First-principles data

When rearranged OH-terminated amorphous InGaZnO4 after adsorption of 6.9 HCl/nm² (cell area 1.16 nm²) is calculated with HSE06//r2SCAN+rVV10 (remark: a rebuilt layer, which a real surface needn't reach; one patch of a glass that a learned potential made), the ΔV_vac relative to the unmodified surface, referenced to the bulk-like potential in the slab interior is 2.05 eV.